Crystal & Symmetry & Functional & Remark & Mixing enthalpy with respect to Pm$\bar{3}$m KNbO$_3$ and Pm$\bar{3}$m NaNbO$_3$ [meV per atom] \\
\hline
tetragonal potassium sodium niobate & P4/mmm, no. 123 & r2SCAN & - & 1.515 \\
KNa3Nb4O12 & Im-3m & AM05 & doubtful: it includes the strain energy of another functional's geometry & 0.888 \\